Within HSE06, a Si dangling bond (backed by three N) near the interface of SiO2 on Si3N4 (6.8 angstroms inside the Si3N4 (amorphous) from interface 1) (remark: one site in one model; a metastable level; the glass itself may hold the carrier; a nearby site is lower; a lower state of another sort isn't counted; this method missed its lab check) is found to have a (+1/0) charge transition level above the VBM of amorphous Si3N4 of 3.66 eV.